DFT results

tetragonal MgZn2Se3 [I-4m2], (100) surface, t_film = 10.1 Å; vdW-DF3-opt1 (remark: doubtful: it includes the strain energy of another functional's geometry); surface formation energy 0.5 J m-2